1. monoclinic zirconia (space group P2_1/c, #14), carbon-for-oxygen substitution, charge +1, spin 1/2, on the O site with 3 Zr at a mean 2.09 Å, about C1 symmetry, nucleus: Zr with 6 O at 2.08 to 2.26 Å and 1 C at 2.29 Å, 2.29 Å from the atom with the most spin: DD-PBE0 on HSE06 geometries (remark: this charge is never the stable one) e²qQ/h (⁹¹Zr) -54.2 MHz, N↑ − N↓ in the atom's Voronoi cell 0.013 electrons